DFT results

Compound & System & Functional & Remark & Result \\
\hline
iodine-passivated Si(100)-2×1 surface with one iodine atom on each dimer atom & etch step (*Si)2(*SiI)SiI + MeOH(g) → (*Si)2(*SiI)Si(OCH3) + HI(g) (MeOH replacing I), 1.18 nm² cell & HSE06-D3(BJ)//r²SCAN+rVV10 with a ωB97M-V cluster correction & r2SCAN+rVV10 missed its lab check on barriers; includes the strain of a crowded layer & reaction barrier measured from the adsorbed initial state 1.67 eV; transition state energy E_TS referenced to the free reactants 1.44 eV; ΔE_overall (maximum of later-state minus earlier-state energy, incl. desorption) 1.67 eV \\
adsorbate-free AlN(10-10) & etch step *AlCl + Cl2(g) → *AlCl-Cl + Cl (on 1 Al), where Cl is shared with Al (Cl2 splitting its Cl-Cl bond; once the site has reacted with 1 Cl2), 0.93 nm² cell & rev-vdW-DF2//r²SCAN+rVV10 & not checked against measurements; a higher saddle may lie on the way; a lower path may exist; a spin crossing wasn't calculated; the saddle covers only a later part of the step & reaction barrier relative to the initial structure of the pathway 0.05 eV; transition state energy E_TS referenced to the free reactants -2.65 eV \\
amorphous SiO2 with 4.1 OH per nm² & reaction O-H* + MgCp2 → O-Mg(C5H5)* + CpH (first ligand exchange), 1.45 nm² cell & HSE06-D3(BJ)//r²SCAN+rVV10 & r2SCAN+rVV10 missed its lab check on barriers; a higher saddle may lie on the way; one patch of a glass that a learned potential made; the reference surface relaxed to a lower form & ΔE‡ relative to the adsorbed reactants 0.20 eV; transition state energy E_TS referenced to the non-interacting reactants -0.96 eV; backward activation energy from the adsorbed product complex 0.62 eV; effective activation barrier E_eff (maximum height of any state above any preceding state, desorption included) 0.70 eV \\
H-covered Ge(111) with one adatom bound to each topmost Ge & etch step (*Ge)3Ge• + BCl3(g) → (*Ge)3GeCl + BCl2(g) (the dangling bond taking Cl from BCl3), 1.25 nm² cell & HSE06-D3(BJ)//r²SCAN+rVV10 & this method missed its lab check on barriers; a lower path may exist; a state is metallic, and so sensitive to the k-mesh; its electronic state is in doubt; no saddle was found; semilocal DFT tends to lower or remove radicals' barriers & reaction barrier measured from the adsorbed initial state 1.85 eV; ΔE_overall (maximum of later-state minus earlier-state energy, incl. desorption) 1.85 eV \\
Ge/Si(001)-2×1 with its top layer made of Ge and nothing else adsorbed & reaction CH2* → CH* + H* (decomposition of an adsorbed fragment; the group's H moves to a surface Ge atom that is three or more bonds from its site) bridging neighbouring atoms of two dimers in one row (Ge and Ge), 2.36 nm² cell & r²SCAN+rVV10 & this method missed its lab check on barriers; a state with two lone dangling bonds may have a lower, spin-polarized form; the surface rearranged as it relaxed & E_a 2.51 eV; reverse barrier height 1.02 eV \\
amorphous La2Si2O7 network & reaction Si-O + HF → Si-F + H-O of one molecule with one Si-O bond, at one 1.61 Å bond picked as typical, with the attacked Si bonded to 4 O, and the leaving O to 1 Si and 3 La at angles of 94°, 96° and 145° to the bond & PBE0-D3(BJ) on r²SCAN+rVV10 geometries & barely checked against measurements; a learned potential made the glass; other bonds change too; probably about 0.2 eV too low, to judge by coupled cluster on molecules; the search is unsure in glasses with a metal; includes the molecule's move from another atom, where it may react more easily; the attacked bond doesn't fully break & transition-state energy above the molecule's lowest state beside the bond 1.27 eV \\
dimer-reconstructed diamond(100)-(2×1) capped with one H per dimer atom & etch step (*C)2(*CH)CH + H2O(g) → (*C)(*CH)CH(OH) + *CH (H2O breaking the C-C back bond), 1.01 nm² cell & rev-vdW-DF2//r²SCAN+rVV10 & r2SCAN+rVV10 missed its lab check on barriers & reaction barrier measured from the adsorbed initial state 4.93 eV; transition state energy E_TS referenced to the free reactants 4.83 eV; activation energy of the reverse reaction 1.33 eV; overall energy barrier (largest rise from any state to a later one) 4.93 eV \\
β-ZrF4(100) with one additional formula unit of ZrF4 & ligand transfer F* + HBr → Br* + HF, which hands Br to the added Zr atom (originally bonded to 6 F), 1.54 nm² cell & rev-vdW-DF2//r²SCAN+rVV10 & r2SCAN+rVV10 missed its lab check on barriers & reaction barrier with respect to the adsorbed reactant 0.37 eV; apparent activation barrier relative to the separated reactants -0.03 eV; backward barrier from the adsorbed product state 0.13 eV \\
H-terminated GaN(000-1) apart from the reaction site & reaction C2H5* + H* → C2H6(g) (recombinative desorption) at two neighbouring top atoms (N-C2H5 and N-H), H on three top atoms in four, 1.05 nm² cell & HSE06-D3(BJ)//r²SCAN+rVV10 & r2SCAN+rVV10 missed its lab check on barriers; a spin crossing wasn't calculated; its electronic state is in doubt & E_a 4.14 eV; backward barrier from the adsorbed products 0.27 eV \\
otherwise H-terminated Ge(001)-(2×1) & reaction AsH3(g) → AsH2* + H* (dissociative adsorption; AsH2 goes to the Ge atom and H to the Sn atom) at the two atoms of one dimer (bare Ge and bare Sn), 2.56 nm² cell & HSE06-D3(BJ)//r²SCAN+rVV10 with a ωB97M-V cluster correction & r2SCAN+rVV10 missed its lab check on barriers; a lower path may exist & activation energy with respect to the adsorbed reactant 1.17 eV; relative energy of the transition state (zero = separated reactants) 0.30 eV; reverse reaction barrier 1.98 eV \\
uncovered monoclinic WO3(001) & reaction MeOH → OMe* + H* (dissociative adsorption), 1.08 nm² cell & RPBE//r²SCAN+rVV10 & r2SCAN+rVV10 missed its lab check on barriers; the saddle may be that of another motion & activation energy with respect to the adsorbed reactant 1.42 eV; relative energy of the transition state (zero = separated reactants) 1.10 eV; reverse reaction barrier 0.02 eV \\
4H-SiC(0001) saturated with OH, one on every outermost Si atom & reaction O-H* + Ti(NMe2)4 → O-Ti(NMe2)3* + HNMe2 (first ligand exchange), 0.98 nm² cell & r²SCAN+rVV10 & this method missed its lab check on barriers; on the hexagonally stacked one of this polytype's two terraces & activation energy with respect to the adsorbed reactant 0.19 eV; relative energy of the transition state (zero = separated reactants) -0.55 eV; backward barrier from the adsorbed products 0.26 eV \\
LiF(100) & ligand transfer F* + PCl3 → Cl* + PFCl2, which hands Cl to a top Li atom (originally bonded to 5 F), 1.18 nm² cell & RPBE//r²SCAN+rVV10 & r2SCAN+rVV10 missed its lab check on barriers; the saddle covers only part of the step & reaction barrier with respect to the adsorbed reactant 1.47 eV; apparent activation barrier relative to the separated reactants 1.71 eV \\
anatase TiO2(001) without adsorbates & etch step *TiF3 + HF(g) → *TiF3-F + H (on 1 OH) (HF splitting its H-F bond; once the site has reacted with 3 HF), 1.28 nm² cell & r²SCAN+rVV10 & not checked against measurements; the surface is metastable, as it has a lower form & reaction barrier with respect to the adsorbed reactant 0.21 eV; apparent activation barrier relative to the separated reactants -0.52 eV; E_a,rev 0.31 eV \\
amorphous LaAlO3 network & reaction Al-O + H2 → Al-H + H-O of one molecule with one Al-O bond, at one 1.76 Å bond picked as typical, with the attacked Al bonded to 4 O, and the leaving O to 2 Al and 1 La at angles of 113° and 125° to the bond & rev-vdW-DF2 on r²SCAN+rVV10 geometries & barely checked against measurements; a learned potential made the glass; other bonds change too; probably about 0.2 eV too low, to judge by coupled cluster on molecules; the search is unsure in glasses with a metal; includes the molecule's move from another atom, where it may react more easily; the attacked bond doesn't fully break & transition-state energy above the molecule's lowest state beside the bond 1.25 eV \\
α-AlF3(11-20) slab & ligand transfer F* + BCl3 → Cl* + BFCl2, which hands Cl to a top Al atom (originally bonded to 5 F), 1.39 nm² cell & RPBE//r²SCAN+rVV10 & r2SCAN+rVV10 missed its lab check on barriers; a lower path may exist & reaction barrier with respect to the adsorbed reactant 0.32 eV; apparent activation barrier relative to the separated reactants 0.25 eV; backward barrier from the adsorbed product state 0.05 eV; max_(i<j) (E_j − E_i) along the reaction path, including desorption 0.32 eV \\
amorphous CaMgSi2O6 network & reaction Si-O + NH3 → Si-NH2 + H-O of one molecule with one Si-O bond, at one 1.7 Å bond picked for a low transition state, with the attacked Si bonded to 5 O, and the leaving O to 2 Si at an angle of 126° to the bond & PBE0-D3(BJ) on r²SCAN+rVV10 geometries & barely checked against measurements; a learned potential made the glass; other bonds change too; probably about 0.2 eV too low, to judge by coupled cluster on molecules; the search is unsure in glasses with a metal; includes the molecule's move from another atom, where it may react more easily & transition-state energy above the molecule's lowest state beside the bond 0.66 eV \\
amorphous Si2N2O with 1.7 NH2, 3.4 OH and 3.4 NH per nm² & etch step (*O)SiF3 + HF(g) + HF(g) → *OH + HF(g) + SiF4(g) (HF breaking the last Si-O back bond, with a second HF as the proton's relay; once the site has reacted with 2 HF; the site also has a dative bond to *NH2), at the Si that starts bonded to F at 1.64, F at 1.64, F at 1.67, N at 1.75 and O at 1.77 Å, whose 1.77 Å bond breaks, 1.18 nm² cell & HSE06-D3(BJ)//r²SCAN+rVV10 & r2SCAN+rVV10 missed its lab check on barriers; a higher saddle may lie on the way; a proton is already shared or passed in the adsorbed state; its edge-sharing tetrahedra may be unusually reactive; one patch of a glass that a learned potential made; one site of one small amorphous model; other bonds change too; the reference surface relaxed to a lower form; the relay never takes the proton; the surface is metastable, as it has a lower form & reaction barrier measured from the adsorbed initial state 1.92 eV \\
CoCl2(10-14) with one added CoCl2 unit & ligand transfer Cl* + H(Me2amd) → Me2amd* + HCl (Me2amd = N,N'-dimethylacetamidinate), which hands Me2amd to the added Co atom (originally bonded to 4 Cl), 1.49 nm² cell & rev-vdW-DF2//r²SCAN+rVV10 & r2SCAN+rVV10 missed its lab check on barriers & reaction barrier with respect to the adsorbed reactant 1.56 eV; apparent activation barrier relative to the separated reactants -0.47 eV; backward barrier from the adsorbed product state 0.52 eV; max_(i<j) (E_j − E_i) along the reaction path, including desorption 1.56 eV \\
amorphous MgAl2O4 & reaction Mg-O + HF → Mg-F + H-O of one molecule with one Mg-O bond, at one 1.96 Å bond picked for a low transition state, with the attacked Mg bonded to 5 O, and the leaving O to 2 Al and 1 Mg at angles of 109° and 133° to the bond & rev-vdW-DF2 on r²SCAN+rVV10 geometries & barely checked against measurements; a learned potential made the glass; other bonds change too; probably about 0.2 eV too low, to judge by coupled cluster on molecules; the search is unsure in glasses with a metal; includes the molecule's move from another atom, where it may react more easily; the attacked bond doesn't fully break & transition-state energy above the molecule's lowest state beside the bond 0.20 eV \\
(0001) β-Si3N4 bearing 6.0 Si-H bonds and 6.0 NH groups per nm² & etch step (*N)2(*NH)SiH + HF(g) + HF(g) → (*N)(*NH)SiHF + *NH + HF(g) (HF breaking the Si-N back bond (to *N), with a second HF as the proton's relay), 1.50 nm² cell & HSE06-D3(BJ)//r²SCAN+rVV10 with a ωB97M-V cluster correction & r2SCAN+rVV10 missed its lab check on barriers & reaction barrier measured from the adsorbed initial state 0.85 eV; transition state energy E_TS referenced to the free reactants -0.05 eV; backward barrier from the surface-bound products 0.30 eV \\
monoclinic HfO2(-111), hydroxylated with 2.3 nm⁻² terminal OH, 2.3 nm⁻² bridging OH and 2.3 nm⁻² H2O & reaction O-H* + ZrCp(NMe2)3 → O-Zr(C5H5)(NMe2)2* + HNMe2 (first ligand exchange), 1.31 nm² cell & ωB97M-V//r²SCAN+rVV10 & r2SCAN+rVV10 missed its lab check on barriers & activation energy with respect to the adsorbed reactant 0.17 eV; relative energy of the transition state (zero = separated reactants) -0.99 eV; backward barrier from the adsorbed products 0.45 eV \\
fluorinated m-ZrO2 (-111) surface with 18.0 F per nm² & etch step HF(g) → F (on 1 Zr) + H (on 1 O), with the surface's Zr-F and Zr-F formed, and O-Zr and Zr-F parted (HF splitting its H-F bond, starting over Zr and O), 1.33 nm² cell & HSE06-D3(BJ)//r²SCAN+rVV10 & not checked against measurements; a higher saddle may lie on the way; the saddle covers only a later part of the step; the surface is metastable, as it has a lower form & reaction barrier measured from the adsorbed initial state 1.12 eV; transition state energy E_TS referenced to the free reactants 0.46 eV \\
glassy SiO_x at x = 1.75 (Si40O70 structural model) & reaction Si-Si + NH3 → Si-NH2 + H-Si of one molecule with one Si-Si bond, at one 2.32 Å bond picked as typical, with the attacked Si bonded to 3 O and 1 Si, and the leaving Si to 2 O and 2 Si at angles of 106°, 106° and 117° to the bond & rev-vdW-DF2 on r²SCAN+rVV10 geometries & barely checked against measurements; the glass is a bond-switching model; other bonds change too; probably about 0.2 eV too low, to judge by coupled cluster on molecules; includes the molecule's move from another atom, where it may react more easily; the search may have missed a lower form & transition-state energy above the molecule's lowest state beside the bond 2.92 eV \\
Si28B6P4O75 glass (a borophosphosilicate with Si, B and P in the atomic proportions 14:3:2) & reaction P=O + H2 → P(H)-OH of one molecule with one P=O bond, at the bond with the lowest transition state found & rev-vdW-DF2 on r²SCAN+rVV10 geometries & barely checked against measurements; the glass is a bond-switching model; probably about 0.2 eV too low, to judge by coupled cluster on molecules & transition-state energy above the molecule's lowest state beside the bond 1.12 eV \\
clean Re(0001) surface & etch step CH3F(g) → CH3 (on 3 Re) + F (on 3 Re) (CH3F breaking its C-F bond), 1.05 nm² cell & r²SCAN+rVV10 & not checked against measurements & reaction barrier with respect to the adsorbed reactant 1.20 eV; apparent activation barrier relative to the separated reactants 0.78 eV; E_a,rev 2.94 eV; overall barrier (largest rise from any state to a later one) 1.20 eV \\
LaF3(0001) & ligand transfer F* + Al(NMe2)3 → NMe2* + AlF(NMe2)2, which hands NMe2 to a top La atom (originally bonded to 9 F), 1.33 nm² cell & rev-vdW-DF2//r²SCAN+rVV10 & r2SCAN+rVV10 missed its lab check on barriers; a lower path may exist; no saddle was found; the barrier may be largely the molecule's release from another site & reaction barrier with respect to the adsorbed reactant 2.44 eV; max_(i<j) (E_j − E_i) along the reaction path, including desorption 2.44 eV \\
bare Pt(111) & reaction InMe3 → InMe2* + Me* (dissociative adsorption), 1.07 nm² cell & r²SCAN+rVV10 & this method missed its lab check on barriers; no saddle was found & E_a from the start of the path 0.00 eV \\
clean GaAs (110) & reaction AsH3(g) → AsH2* + H* (dissociative adsorption; AsH2 goes to the Ga atom and H to the N atom) at two bonded surface atoms (bare Ga and bare N), 1.35 nm² cell & RPBE//r²SCAN+rVV10 & r2SCAN+rVV10 missed its lab check on barriers & activation energy with respect to the adsorbed reactant 0.80 eV; relative energy of the transition state (zero = separated reactants) 0.71 eV; reverse reaction barrier 1.91 eV \\
GaF3(01-12) slab at its fivefold-coordinated site & ligand transfer F* + Al(C2H5)3 → C2H5* + AlF(C2H5)2, which hands C2H5 to a top Ga atom (originally bonded to 5 F), 2.01 nm² cell & ωB97M-V//r²SCAN+rVV10 & r2SCAN+rVV10 missed its lab check on barriers; a lower path may exist & reaction barrier with respect to the adsorbed reactant 0.51 eV; apparent activation barrier relative to the separated reactants -2.25 eV; backward barrier from the adsorbed product state 0.55 eV \\
clean Ta(110) & reaction CCTBA → CO* + C11H10Co2O5* (dissociative adsorption), 1.23 nm² cell & rev-vdW-DF2//r²SCAN+rVV10 & r2SCAN+rVV10 missed its lab check on barriers & activation energy with respect to the adsorbed reactant 0.24 eV; relative energy of the transition state (zero = separated reactants) -8.56 eV; reverse reaction barrier 0.19 eV \\
a-InGaZnO4 with 6.9 OH/nm² & etch step *Zn + *OH + HF(g) + NH3(g) → *Zn-F + H2O(g) + NH3(g) (HF turning OH into H2O, with NH3 as the proton's relay, with its F going to Zn), 1.16 nm² cell & r²SCAN+rVV10 & not checked against measurements; a higher saddle may lie on the way; one patch of a glass that a learned potential made; the saddle covers only a later part of the step; the surface is metastable, as it has a lower form & E_TS − E_IS 0.05 eV; apparent activation barrier relative to the separated reactants -1.82 eV \\